Computed values

Task: estimate the r²SCAN+rVV10 result for Ba3BiO (space group Pm-3m, No. 221).
Answer: states at the Fermi level per eV per atom of its element (Ba 5d) 0.81, states at the Fermi level per eV per atom of its element (Bi 6s) 0.012, states at the Fermi level per eV per atom of its element (Bi 6p) 0.083 and states at the Fermi level per eV per atom of its element (O 2p) 0.015

Task: estimate the r2SCAN meta-GGA result for CoRh7 (space group Fm-3m, No. 225).
Answer: volume 13.5 Å³ per atom

Task: estimate the r²SCAN+rVV10 result for Rb3AlP2 (space group Ibam, No. 72).
Answer: electron density of states mass 0.25 m_e, effective density of conduction states at 300 K 3.1e+18 per cm³, distance to the next conduction band 1.13 eV, hole mass 0.97 m_e, hole density of states mass 1.3 m_e and effective density of valence states at 300 K 3.8e+19 per cm³

Q: What does HSE06 hybrid DFT give for Mg2MnMoO6 (space group P1)?
A: The sizes of the largest moments within atomic spheres (Mn) is 3.38 μB and the sizes of the largest moments within atomic spheres (Mo) is 0.49 μB.

Task: estimate the r2SCAN meta-GGA result for Rh3Ir (space group P4/mmm, No. 123).
Answer: formation energy -0.01 eV per atom

Task: estimate the r²SCAN with spin–orbit coupling result for Sr(ClO3)2 (strontium chlorate) (space group Fdd2, No. 43).
Answer: valence spin splitting 0.00 meV and conduction spin splitting 5 meV

Task: estimate the HSE06 hybrid DFT result for Pb3In2Br8 (space group C2/m, No. 12).
Answer: calculated band gap 2.84 eV

Task: estimate the r2SCAN meta-GGA result for La2AgGa7 (space group P-4m2, No. 115).
Answer: colour CIELAB (L*) 82, colour CIELAB (a*) 0.00, colour CIELAB (b*) 0.00 and colour CIELAB (C*) 0.00

Task: estimate the r2SCAN meta-GGA result for BaTi(AsO4)2 (space group P-3, No. 147).
Answer: shear modulus 33.1 GPa, Young's modulus 79.6 GPa, Poisson ratio 0.20, density 4.45 g/cm³, hydrostatic bulk modulus 44.5 GPa and universal anisotropy index 0.54

Q: What does r2SCAN meta-GGA give for Y2RhZn (space group Amm2, No. 38)?
A: The reflectance (450 nm) is 51 %, the reflectance (550 nm) is 55 %, the reflectance (633 nm) is 56 % and the reflectance (650 nm) is 57 %.

Q: What does r2SCAN meta-GGA give for Y2Ni3PtAs4 (space group P-4m2, No. 115)?
A: The electrons per atom (filled shells, Y 4d) is 2.2, the band centre from the Fermi level (filled shells, Y 4d) is -3.34 eV, the electrons per atom (filled shells, Ni 3d) is 8.9, the band centre from the Fermi level (filled shells, Ni 3d) is -2.38 eV, the electrons per atom (filled shells, Pt 5d) is 8.9 and the band centre from the Fermi level (filled shells, Pt 5d) is -4.13 eV.

Q: What does HSE06 hybrid DFT give for MnP2O7 (space group P21/c)?
A: The calculated least direct gap is 3.70 eV.

Task: estimate the r²SCAN+rVV10 result for C12H32Cl2CuN4O8 (space group P-1, No. 2).
Answer: magnetic moment 0.02 μB per atom

Q: What does r2SCAN meta-GGA give for Ag2ZrF7 (space group C2/c, No. 15)?
A: The electron density of states mass is 3.8 m_e, the effective density of conduction states at 300 K is 1.8e+20 per cm³, the distance to the next conduction band of its spin is 0.00 eV, the distance to the conduction bottom of the other spin is 3.55 eV, the hole mass is 7.4 m_e and the hole density of states mass is 4.4 m_e.

Q: What does r²SCAN+rVV10 give for zinc-blende InP (space group F-43m)?
A: The mean Bader basin volume (In) is 21.4 Å³ and the mean Bader basin volume (P) is 29.6 Å³.

Task: estimate the r2SCAN meta-GGA result for Ta2VFe3 (space group R-3m, No. 166).
Answer: log moment slope with log volume 1.43 and hydrostatic bulk modulus 204 GPa

Task: estimate the r²SCAN+rVV10 result for Ba5P3H (space group P63/mcm).
Answer: energy above hull 0.0 meV/atom, cohesive energy 3.87 eV/atom and density 4.73 g/cm³

Q: What does r2SCAN meta-GGA give for CoNi4Al5 (space group P4/mmm, No. 123)?
A: The log moment slope with log volume is 2.64 and the hydrostatic bulk modulus is 177 GPa.

Task: estimate the r2SCAN meta-GGA result for V2Mn4Ga3 (space group P-3m1).
Answer: field gradient Vzz (V) 1.56 ×10²¹ V/m², field gradient's asymmetry (V) 0.00, quadrupole coupling size (V) 1.96 MHz and highest NQR line (V) 0.421 MHz

Q: What does r2SCAN meta-GGA give for LuY15O24 (space group C2, No. 5)?
A: The hole mass (along b) is 3.1 m_e, the hole mass (at 15° from c) is 8.0 m_e and the hole mass (at 15° from the normal to the bc plane) is 9.9 m_e.

Q: What does r²SCAN+U give for Ba2MnTaO6 (space group I4/mmm)?
A: The mean Bader charge (Ba) is 1.59 e, the mean Bader charge (Mn) is 1.85 e, the mean Bader charge (Ta) is 2.95 e and the mean Bader charge (O) is -1.33 e.

Task: estimate the r²SCAN with spin–orbit coupling result for AgXeF9 (space group I4/m, No. 87).
Answer: valence spin splitting 0.00 meV, valence spin splitting coefficient α 0.00 eV Å, conduction spin splitting 0.00 meV and conduction spin splitting coefficient α 0.00 eV Å

Q: What does r2SCAN meta-GGA give for V6MoRh (space group Cmmm, No. 65)?
A: The plasma frequency is 5.08 eV, the rms Fermi velocity is 4.20 ×10⁵ m/s, the resistivity times mean free path is 8.81 ×10⁻¹⁶ Ω m², the lowest plasma frequency is 4.85 eV, the highest plasma frequency is 5.47 eV and the resistivity times mean free path along best axis is 8.10 ×10⁻¹⁶ Ω m².

Task: estimate the r2SCAN meta-GGA result for Zn2BeO3 (space group Imm2).
Answer: electron effective mass 0.32 electron masses

Task: estimate the r2SCAN meta-GGA result for Sc2Cr2C3 (space group C2/m, No. 12).
Answer: states at the Fermi level 0.38 per eV per atom

Task: estimate the r²SCAN+rVV10 result for BaSrMnS3 (space group Cmcm, No. 63).
Answer: volume 26.7 Å³ per atom

Q: What does r2SCAN meta-GGA give for CsCl-type TmAu?
A: The interband ε2 (0.5 eV) is 40, the interband ε2 (0.75 eV) is 43, the interband ε2 (1 eV) is 40, the interband ε2 (1.25 eV) is 16, the interband ε2 (1.5 eV) is 7.5 and the interband ε2 (2 eV) is 4.6.

Task: estimate the r²SCAN+rVV10 result for K6H2ICl3 (space group C2/m, No. 12).
Answer: distance to the next valence band 0.01 eV

Task: estimate the r2SCAN meta-GGA result for Li2Ca3BiO6 (space group C2/m).
Answer: mean Bader basin volume (Li) 3.6 Å³, mean Bader basin volume (Ca) 11.2 Å³, mean Bader basin volume (Bi) 15.7 Å³ and mean Bader basin volume (O) 16.0 Å³

Task: estimate the r2SCAN meta-GGA result for Cs3Y(PO4)2 (space group P2_1, No. 4).
Answer: mean Bader basin volume (Cs) 35.1 Å³, mean Bader basin volume (Y) 12.8 Å³, mean Bader basin volume (P) 2.8 Å³ and mean Bader basin volume (O) 17.4 Å³

Q: What does r²SCAN+rVV10 give for (NS2)(AsF6) (space group C2/m)?
A: The electrons per atom (filled shells, S 3p) is 3.3, the band centre from the valence band top (filled shells, S 3p) is -2.38 eV, the electrons per atom (filled shells, F 2p) is 5.6 and the band centre from the valence band top (filled shells, F 2p) is -3.24 eV.

Task: estimate the r2SCAN meta-GGA result for CaTiSiO5 (space group C2/c).
Answer: quadrupole coupling size (Ti) 53.3 MHz, highest NQR line (Ti) 11.3 MHz, field gradient Vzz (Si) 0.71 ×10²¹ V/m² and field gradient's asymmetry (Si) 0.97